the gas-phase protonolysis Nb(N(CH₃)₂)5 + N₂H₄ → Nb(N(CH₃)₂)4(NH₂NH) + HN(CH₃)₂ was studied in ωB97M-V//ωB97X-D3(BJ) (remark: this method missed its lab check on transition metals' reaction enthalpies), where its reaction enthalpy at 298 K equals -20.2 kJ/mol, its Gibbs energy of reaction at 100 °C and 1 bar equals -24.4 kJ/mol, its Gibbs energy of reaction at 200 °C and 1 bar equals -25.2 kJ/mol, its Gibbs energy of reaction at 300 °C and 1 bar equals -25.9 kJ/mol and its Gibbs energy of reaction at 400 °C and 1 bar equals -26.6 kJ/mol.
the oxidative addition step Ir(acac)(CO) (g) + H₂S (g) → IrH(acac)(SH)(CO) (g) (acac: acetylacetonate) was studied in r2SCAN-D4//ωB97X-D3(BJ) (remark: the same calculation in ωB97M-V missed its lab check on transition metals' reaction enthalpies), where its reaction enthalpy at 298 K equals -214.2 kJ/mol.
Within r2SCAN-D4//ωB97X-D3(BJ), the protonolysis reaction NbCl₅(g) + CH₃CH₂OH(g) → Nb(CH₃CH₂O)Cl₄(g) + HCl(g) (remark: the same calculation in ωB97M-V missed its lab check on transition metals' reaction enthalpies) is found to have a reaction enthalpy at 298 K of -40.9 kJ/mol.
the ligand redistribution MoF₅(g) + TiCl₄(g) → MoClF₄(g) + TiCl₃F(g) was studied in ωB97M-V//ωB97X-D3(BJ) (remark: not checked against measurements), where its reaction enthalpy at 298 K equals -27.6 kJ/mol, its Gibbs energy of reaction at 100 °C and 1 bar equals -30.0 kJ/mol, its Gibbs energy of reaction at 200 °C and 1 bar equals -31.1 kJ/mol, its Gibbs energy of reaction at 300 °C and 1 bar equals -32.3 kJ/mol and its Gibbs energy of reaction at 400 °C and 1 bar equals -33.6 kJ/mol.
the gas-phase protolysis Cu(P(CH3)3)Cp + HCOOH → Cu(P(CH3)3)(HCOO) + CpH was studied in PBE0-D3(BJ)//ωB97X-D3(BJ) (remark: the same calculation in ωB97M-V missed its lab check on transition metals' reaction enthalpies), where its reaction enthalpy at 298 K equals 7.8 kJ/mol.
Within CCSD(T)//ωB97X-D3(BJ), the gas-phase abstraction Al(CH3CH(CH3)O)(CH3)2 + O → Al(CH3CH(CH3)O)(CH2)(CH3) + OH is found to have a reaction enthalpy at 298 K of -13.1 kJ/mol.
the gas-phase ligand exchange NbBr5 + BCl3 → NbBr4Cl + BBrCl2 was studied in PW6B95-D3(BJ)//ωB97X-D3(BJ) (remark: not checked against measurements), where its reaction enthalpy at 298 K equals 13.6 kJ/mol.
Within PBE0-D3(BJ)//ωB97X-D3(BJ), the protonolysis reaction Ta(CH₃O)₂F₃(g) + CH₃OH(g) → Ta(CH₃O)₃F₂(g) + HF(g) (remark: the same calculation in ωB97M-V missed its lab check on transition metals' reaction enthalpies) is found to have a reaction enthalpy at 298 K of 24.4 kJ/mol.
the gas-phase formation of GeH₃SiCl₃ and H₂ from GeH₄ and SiHCl₃ by silylation was studied in PW6B95-D3(BJ)//ωB97X-D3(BJ) (remark: not checked against measurements), where its reaction enthalpy at 298 K equals -5.3 kJ/mol.
Within r2SCAN-D4//ωB97X-D3(BJ), the gas-phase silylation Hf(N(CH3)2)3Cp + Si2H6 → Hf(N(CH3)2)2(SiH3)Cp + SiH3N(CH3)2 (remark: not checked against measurements) is found to have a reaction enthalpy at 298 K of 30.7 kJ/mol.
the (EtCp)Rh(CO)2 + CH₃OH gas-phase protolysis to Rh(CH₃O)(CO)₂ + EtCpH (EtCpH: 1-ethylcyclopentadiene) was studied in PW6B95-D3(BJ)//ωB97X-D3(BJ) (remark: the same calculation in ωB97M-V missed its lab check on transition metals' reaction enthalpies), where its reaction enthalpy at 298 K equals 179.7 kJ/mol.
Within CCSD(T)//ωB97X-D3(BJ), the ligand redistribution SnHCl₃(g) + AlH₃(g) → SnH₂Cl₂(g) + AlH₂Cl(g) (remark: not checked against measurements) is found to have a reaction enthalpy at 298 K of -84.2 kJ/mol.
the protonolysis reaction AlF₃(g) + CH₃CH₂OH(g) → Al(CH₃CH₂O)F₂(g) + HF(g) was studied in ωB97M-V//ωB97X-D3(BJ), where its reaction enthalpy at 298 K equals 39.6 kJ/mol, its Gibbs energy of reaction at 100 °C and 1 bar equals 41.3 kJ/mol, its Gibbs energy of reaction at 200 °C and 1 bar equals 42.5 kJ/mol, its Gibbs energy of reaction at 300 °C and 1 bar equals 43.6 kJ/mol and its Gibbs energy of reaction at 400 °C and 1 bar equals 44.7 kJ/mol.
Within PBE0-D3(BJ)//ωB97X-D3(BJ), the gas-phase ligand exchange SiHCl(CH3)2 + SiH4 → SiH2ClCH3 + SiH3CH3 (remark: not checked against measurements) is found to have a reaction enthalpy at 298 K of 11.5 kJ/mol.
Within CCSD(T)//ωB97X-D3(BJ), the gas-phase ligand exchange IrCl3 + SiH3N(CH3)2 → Ir(N(CH3)2)Cl2 + SiH3Cl (remark: not checked against measurements; strong spin-orbit coupling is left out) is found to have a reaction enthalpy at 298 K of -132.8 kJ/mol.
Within ωB97M-V//ωB97X-D3(BJ), the protonolysis reaction SiHCl₂CH₃(g) + HCl(g) → SiHCl₃(g) + CH₄(g) is found to have a reaction enthalpy at 298 K of -80.0 kJ/mol, a Gibbs energy of reaction at 100 °C and 1 bar of -74.3 kJ/mol, a Gibbs energy of reaction at 200 °C and 1 bar of -72.5 kJ/mol, a Gibbs energy of reaction at 300 °C and 1 bar of -70.6 kJ/mol and a Gibbs energy of reaction at 400 °C and 1 bar of -68.4 kJ/mol.
Within PW6B95-D3(BJ)//ωB97X-D3(BJ), the gas-phase protolysis Rh(EtCp)(cod) + N2H4 → Rh(NH2NH)(cod) + EtCpH (EtCpH: 1-ethylcyclopentadiene, cod: 1,5-cyclooctadiene) (remark: the same calculation in ωB97M-V missed its lab check on transition metals' reaction enthalpies) is found to have a reaction enthalpy at 298 K of 132.7 kJ/mol.
Within PW6B95-D3(BJ)//ωB97X-D3(BJ), the protonolysis reaction Ga(CH₃)₂I(g) + HI(g) → Ga(CH₃)I₂(g) + CH₄(g) is found to have a reaction enthalpy at 298 K of -142.6 kJ/mol.
Within ωB97M-V//ωB97X-D3(BJ), the ligand redistribution SnCl₂(g) + SiF₄(g) → SnClF(g) + SiClF₃(g) (remark: not checked against measurements) is found to have a reaction enthalpy at 298 K of 73.0 kJ/mol, a Gibbs energy of reaction at 100 °C and 1 bar of 66.2 kJ/mol, a Gibbs energy of reaction at 200 °C and 1 bar of 64.2 kJ/mol, a Gibbs energy of reaction at 300 °C and 1 bar of 62.2 kJ/mol and a Gibbs energy of reaction at 400 °C and 1 bar of 60.2 kJ/mol.
the gas-phase formation of RuO(SiCl₃)F₃ and SiCl₃F from RuOF₄ and Si₂Cl₆ by silylation was studied in CCSD(T)//ωB97X-D3(BJ) (remark: not checked against measurements; a species has a lower, rearranged form), where its reaction enthalpy at 298 K equals -245.4 kJ/mol.
Within ωB97M-V//ωB97X-D3(BJ), the ligand redistribution VCl₄(g) + SiH₂Cl₂(g) → VHCl₃(g) + SiHCl₃(g) (remark: not checked against measurements) is found to have a reaction enthalpy at 298 K of 25.5 kJ/mol, a Gibbs energy of reaction at 100 °C and 1 bar of 16.7 kJ/mol, a Gibbs energy of reaction at 200 °C and 1 bar of 14.2 kJ/mol, a Gibbs energy of reaction at 300 °C and 1 bar of 11.6 kJ/mol and a Gibbs energy of reaction at 400 °C and 1 bar of 9.0 kJ/mol.
Within PW6B95-D3(BJ)//ωB97X-D3(BJ), the protonolysis reaction Al(CH₃O)₂Cl(g) + CH₃OH(g) → Al(CH₃O)₃(g) + HCl(g) is found to have a reaction enthalpy at 298 K of 26.7 kJ/mol.
the protonolysis reaction Sc(NH₂)Br₂(g) + NH₃(g) → Sc(NH₂)₂Br(g) + HBr(g) was studied in r2SCAN-D4//ωB97X-D3(BJ) (remark: the same calculation in ωB97M-V missed its lab check on transition metals' reaction enthalpies), where its reaction enthalpy at 298 K equals 110.1 kJ/mol.
Within PBE0-D3(BJ)//ωB97X-D3(BJ), the gas-phase insertion MoHCp(CO)3 + SiH2 → Mo(SiH3)Cp(CO)3 (remark: the same calculation in ωB97M-V missed its lab check on transition metals' reaction enthalpies) is found to have a reaction enthalpy at 298 K of -286.6 kJ/mol.
Within PBE0-D3(BJ)//ωB97X-D3(BJ), the ligand redistribution W(CH₃)₃F₃(g) + Al(CH₃)₃(g) → W(CH₃)₄F₂(g) + Al(CH₃)₂F(g) (remark: not checked against measurements) is found to have a reaction enthalpy at 298 K of -46.2 kJ/mol.
the gas-phase oxidative addition Mo(EtCp)2 + HI → MoH(EtCp)2I was studied in r2SCAN-D4//ωB97X-D3(BJ) (remark: the same calculation in ωB97M-V missed its lab check on transition metals' reaction enthalpies), where its reaction enthalpy at 298 K equals -197.3 kJ/mol.
the gas-phase ligand exchange Co(tmeda)Cl2 + Zn(C2H5)2 → Co(tmeda)(C2H5)Cl + Zn(C2H5)Cl (tmeda: tetramethylethylenediamine) was studied in PW6B95-D3(BJ)//ωB97X-D3(BJ) (remark: not checked against measurements), where its reaction enthalpy at 298 K equals 39.0 kJ/mol.
the gas-phase protolysis Ni(CH2CHCH2)Cp + (CH3)3CNH2 → Ni((CH3)3CNH)Cp + CH3CHCH2 was studied in r2SCAN-D4//ωB97X-D3(BJ) (remark: the same calculation in ωB97M-V missed its lab check on transition metals' reaction enthalpies), where its reaction enthalpy at 298 K equals 69.2 kJ/mol.
Within r2SCAN-D4//ωB97X-D3(BJ), the gas-phase protolysis MoCp2Cl2 + HCOOH → Mo(HCOO)Cp2Cl + HCl (remark: the same calculation in ωB97M-V missed its lab check on transition metals' reaction enthalpies) is found to have a reaction enthalpy at 298 K of 17.8 kJ/mol.
Within r2SCAN-D4//ωB97X-D3(BJ), the gas-phase protolysis W((CH3)3CN)2(N(CH3)2)2 + N2H4 → W((CH3)3CN)2(N(CH3)2)(NH2NH) + HN(CH3)2 (remark: the same calculation in ωB97M-V missed its lab check on transition metals' reaction enthalpies) is found to have a reaction enthalpy at 298 K of 0.3 kJ/mol.
Within ωB97M-V//ωB97X-D3(BJ), the gas-phase protolysis Rh(EtCp)(chd) + HI → Rh(chd)I + EtCpH (EtCpH: 1-ethylcyclopentadiene, chd: 1,3-cyclohexadiene) (remark: this method missed its lab check on transition metals' reaction enthalpies) is found to have a reaction enthalpy at 298 K of 63.5 kJ/mol, a Gibbs energy of reaction at 100 °C and 1 bar of 44.1 kJ/mol, a Gibbs energy of reaction at 200 °C and 1 bar of 39.2 kJ/mol, a Gibbs energy of reaction at 300 °C and 1 bar of 34.6 kJ/mol and a Gibbs energy of reaction at 400 °C and 1 bar of 30.1 kJ/mol.
Within PBE0-D3(BJ)//ωB97X-D3(BJ), the gas-phase ligand exchange MoO2I2 + Al(N(CH3)2)3 → MoO2(N(CH3)2)I + Al(N(CH3)2)2I (remark: not checked against measurements) is found to have a reaction enthalpy at 298 K of -64.3 kJ/mol.